{"compound": "Cs₄Ca₂Te₃S", "space_group": "Cm", "system": "+1.5% [001]/[010] shear strain", "method": "hybrid DFT (HSE06)", "calculated band gap [eV]": 3.00}
{"compound": "Y₂PdSn", "space_group": "Amm2", "method": "PBEsol+DMFT", "largest lasting moment of a d shell in the paramagnet [μB]": 0.010, "largest instantaneous moment of a d shell [μB]": 0.739, "mass enhancement of the quasiparticles": 1.003}
{"compound": "MgZnO2", "space_group": "P4/mmm", "system": "+1% uniaxial strain along [110], other dimensions held", "method": "DFT-LDA", "energy relative to the unstrained cell [meV/atom]": 0.718, "uniaxial stress, positive in tension [GPa]": 2.885}
{"compound": "Y₃As₂Bi", "space_group": "P3̄m1", "system": "+1.6% equibiaxial strain in (0001), other strain components zero", "method": "DFT (PBEsol)", "remark": "without LO-TO splitting", "top optical phonon [cm⁻¹]": 191}
{"compound": "InAl₃AsSb₃", "space_group": "Cm", "system": "pressurized to 3 GPa", "method": "DFT (PBEsol)", "calculated band gap [eV]": 0.44}
{"compound": "TiNb₂TaC₄", "space_group": "Pmm2", "method": "OFR2", "density of states within about 0.2 eV of the Fermi level [states/eV per atom]": 0.345}
{"compound": "Pb₂FeO₂F₂", "space_group": "I4/mmm", "method": "LDA+U", "calculated band gap [eV]": 0.57}
{"compound": "In2AlP3", "space_group": "P-3m1", "system": "-3% biaxial strain in the (0001) plane, other dimensions held", "method": "DFT-LDA", "density of states within about 0.2 eV of the Fermi level [states/eV per atom]": 0.474}